Calculated properties

Rb34Sr7S24 (space group P1, #1) by HSE06 → computed least direct gap 3.03 eV
Cs2AgNiF6 (space group Cmmm, #65) by r²SCAN+U → density 5.57 g/cm³, energy above competing phases 24 meV/atom